DFT results

Task: estimate the AM05 result for rhombohedral Hf2WAl3 in R-3m (+3% uniaxial strain along [0001], other dimensions held).
Answer: average DOS within approximately ±0.2 eV of the Fermi level 0.661 states/eV per atom, E_strained − E_unstrained 12.83 meV/atom and axial stress under uniaxial loading (tensile positive) 7.875 GPa

Q: What does AM05 give for Zr3C in R-3c?
A: The average DOS within approximately ±0.2 eV of the Fermi level is 0.881 states/eV per atom.

Q: What does PBEsol+D3(BJ) give for tetragonal Tl3BiTe4 in I4/mmm?
A: The average DOS within approximately ±0.2 eV of the Fermi level is 0.501 states/eV per atom.

Task: estimate the DFT (r2SCAN) result for tetragonal Ta2Se in P4/nmm (+2.4% uniaxial strain along [100]).
Answer: average DOS within approximately ±0.2 eV of the Fermi level 0.549 states/eV per atom

Task: estimate the AM05 result for monoclinic IrPt5 in C2/m.
Answer: average DOS within approximately ±0.2 eV of the Fermi level 1.637 states/eV per atom

Task: estimate the hybrid DFT (HSE06) result for orthorhombic Mo2TiSi3 in Amm2 (+1.5% uniaxial strain along [010]).
Answer: average DOS within approximately ±0.2 eV of the Fermi level 0.079 states/eV per atom, E_strained − E_unstrained 3.218 meV/atom and axial stress under uniaxial loading (tensile positive) 4.832 GPa

Task: estimate the DFT (PBEsol) result for Mn3Cu in Pm-3m.
Answer: average DOS within approximately ±0.2 eV of the Fermi level 1.492 states/eV per atom, average Fermi velocity 2.365 10⁵ m/s, spin polarization around the Fermi energy 34.80 % and maximum local spin moment 0.447 Bohr magnetons

Task: estimate the HISS result for rhombohedral NbV2C2 in R-3m.
Answer: average DOS within approximately ±0.2 eV of the Fermi level 0.327 states/eV per atom

Task: estimate the DFT (PBEsol) result for Nb3W in Pm-3n (+1.12% shear strain between [001] and [110]).
Answer: average DOS within approximately ±0.2 eV of the Fermi level 1.209 states/eV per atom, E_strained − E_unstrained -0.004 meV/atom and tangential stress 0.050 GPa

Q: What does DFT (r2SCAN) give for Z phase (TaCrN) (+1% biaxial strain in the (100) plane, other dimensions held)?
A: The average DOS within approximately ±0.2 eV of the Fermi level is 0.344 states/eV per atom, the E_strained − E_unstrained is 4.856 meV/atom and the average in-plane stress (tensile positive) is 6.859 GPa.

Task: estimate the r2SCAN+rVV10 result for trigonal ZrPt2S2Te4 in P3m1 (at 1.5 GPa).
Answer: average DOS within approximately ±0.2 eV of the Fermi level 0.382 states/eV per atom

Task: estimate the DFT (PBEsol) result for cubic Mg2ScCu in F-43m (on the lattice of Mg2ScPd).
Answer: average DOS within approximately ±0.2 eV of the Fermi level 0.617 states/eV per atom, average Fermi velocity 3.854 10⁵ m/s, polarization-averaged intraband plasma energy 3.797 eV and direction-averaged ρλ 15.92 10⁻¹⁶ Ω m²

Task: estimate the optB86b-vdW result for MgSn2Se2Te in P3m1.
Answer: average DOS within approximately ±0.2 eV of the Fermi level 0.021 states/eV per atom

Task: estimate the DFT (r2SCAN) result for tetragonal YCu5As in P4/mmm.
Answer: average DOS within approximately ±0.2 eV of the Fermi level 0.407 states/eV per atom

Q: What does r2SCAN+D3(BJ) give for monoclinic NbMoSi4 in C2/m (at 4.5 GPa)?
A: The average DOS within approximately ±0.2 eV of the Fermi level is 0.256 states/eV per atom.

Task: estimate the WC result for tetragonal RuRhPt2Al4 in P4mm.
Answer: average DOS within approximately ±0.2 eV of the Fermi level 0.289 states/eV per atom